First-principles data

| Crystal | Method | Nearest Cu neighbor distance at the minimum-energy binding site [angstrom] | Adsorption height at the most stable site, measured from the clean surface's topmost atom [angstrom] | Bader charge at the lowest-energy site [e] | Adatom local spin magnetic moment, magnitude, by Hirshfeld analysis at the energetically most favorable site [μB] |
|---|---|---|---|---|---|
| a single Mo adatom on Cu(100) under 1.5% of biaxial compression | r2SCAN+rVV10 | 2.60 | 1.93 | 0.37 | 4.05 |